First-principles data

Crystal	Space group	System	Method	Result
Eu-Mg-Pt compound EuMgPt	Pnma, #62	-	r²SCAN	net magnetic moment μ 2.35 Bohr magnetons per atom
ordered Ba0.5Sr0.5ThO3	P21/m, #11	compare: mixture	LDA against the same mixture	LDA decomposition energy (compound minus competing-phase mixture) 82 meV atom⁻¹
NaPN2	R-3m, #166	-	r²SCAN	compression modulus 178 GPa
AcCl2F	C2/m, #12	-	optB86b-vdW	net magnetic moment μ 0.00 Bohr magnetons per atom